Calculated properties

SmBi2O4I in P4/mmm by r2SCAN meta-GGA → mean electron mass 0.24 m_e
BaSnF4 in P4/nmm by r2SCAN+rVV10 → mean electron mass 0.66 m_e